Computed values

Compound  Space group  Method  Remark  Total magnetic moment per atom [μ_B/atom]
monoclinic Pb7Ni8ZrI8O48  C2, no. 5  HSE06 hybrid DFT  the magnetic order is undecided  0.0
hexagonal Co2Ta9S6  P-62m, no. 189  r²SCAN+rVV10  -  0.0
orthorhombic LuPdGa  Pnma, no. 62  r2SCAN meta-GGA  -  0.0
cubic Sc2AgIn  Fm-3m, no. 225  r2SCAN meta-GGA  -  0.0
hexagonal Sc10Sb3Te3  P-62m, no. 189  r²SCAN+rVV10  -  0.0
tetragonal Fe3Co4Ga  P4/mmm, no. 123  r2SCAN meta-GGA  -  1.9
trigonal SrIn2Sn2  P-3m1, no. 164  r2SCAN meta-GGA  -  0.0
tetragonal SrCdGa3  I-4m2, no. 119  r²SCAN+rVV10  -  0.0
tetragonal CaCu2SnSe4  I-42m, no. 121  r2SCAN meta-GGA  -  0.0
triclinic Y2Si3  P-1, no. 2  r2SCAN meta-GGA  -  0.0
Li3CuAg4  I4/mmm  r2SCAN meta-GGA  -  0.0
tetragonal potassium hexafluorobismuthate(V)  P4_2/mcm, no. 132  r²SCAN+rVV10  -  0.0
monoclinic Ca3Ga2O6  P2_1/c, no. 14  GGA-PBEsol  -  0.0
Bi3Te2S  P-3m1  r2SCAN meta-GGA  -  0.0
tetragonal SmNbRu2  P4/mmm, no. 123  r2SCAN meta-GGA  4f moments left out  0.1
triclinic Pd13Se2  P-1, no. 2  r2SCAN meta-GGA  -  0.0